Computed values

r2SCAN+rVV10 gives tetragonal FePt (100) on a cubic KHgF₃ (110) substrate a smallest cross-interface atomic separation of 2.01 angstrom and a dipole-induced potential shift at the interface of -1.31 eV.